First-principles data

ordered AlP0.125As0.375Sb0.5 [Pm, no. 6], neutral Al vacancy (site 5 of 8), 32 atoms per supercell, pure elements as reference by r2SCAN+D4 (remark: doubtful: it includes the strain energy of another functional's geometry) -> E_f 2.82 eV
CoGe2Ti [P4/nmm, no. 129], neutral Ge vacancy (4-fold site), 32 atoms per supercell, pure elements as reference by r2SCAN+SOC (remark: doubtful: it includes the strain energy of another functional's geometry) -> E_f 2.60 eV
Al4CuRuW2 [Pmm2, no. 25], neutral Cu antisite on the W site (14-fold site), 32 atoms per supercell, pure elements as reference by LDA (remark: doubtful: it includes the strain energy of another functional's geometry) -> E_f -0.21 eV
CuPt4Se8 [R-3m, no. 166], neutral interstitial Pt, 26 atoms per supercell, pure elements as reference by PBEsol -> E_f 0.69 eV
Cs3O5Re [Cmcm, no. 63], neutral O vacancy (site 2 of 3), 36 atoms per supercell, pure elements as reference by N12 (remark: doubtful: it includes the strain energy of another functional's geometry) -> E_f 3.09 eV
C2TaTi3 [R-3m, no. 166], neutral Xe interstitial, 24 atoms per supercell, pure elements as reference by PET-OMat-S (machine-learned potential) -> E_f 7.71 eV
STe [P212121, no. 19], neutral S antisite on the Te site (site 1 of 2), in the sulfur-rich limit, using a cell of 32 atoms by r2SCAN+D3(BJ) -> E_f 0.03 eV
Al6N4PSb [Cm, no. 8], neutral Al vacancy (site 1 of 6), 24 atoms per supercell, pure elements as reference by r2SCAN+SOC (remark: doubtful: it includes the strain energy of another functional's geometry) -> E_f 2.40 eV
MoSe4Ta, neutral Ta antisite on the Mo site in a sheet, 36 atoms per supercell, pure elements as reference by PET-OMat-S (machine-learned potential) -> E_f -0.40 eV
Hg2Zn5S6Se [P1], neutral Hg vacancy (next to 2 S and 2 Se), 28-atom cell, from the pure elements by PBEsol -> E_f 2.09 eV
MgMnBi2S4Br2 [C2/m], neutral Br-on-S antisite (3-fold site), 30-atom cell, from the pure elements by PBEsol (remark: not the ground state) -> E_f 0.66 eV
AgGa4La2Zn3 [P-4m2, no. 115], neutral Zn vacancy (4-fold site), 30 atoms per supercell, pure elements as reference by HSE06 (remark: doubtful: it includes the strain energy of another functional's geometry) -> E_f 1.84 eV